Calculated properties

Compound, Symmetry, System, Method, Calculated bandgap energy [eV], expt.
tetragonal bismuthyl iodide, No. 129, -0.8% isotropic strain within the (001) plane, LDA, 1.41, unstrained BiOI (P4/nmm): band gap 1.86 eV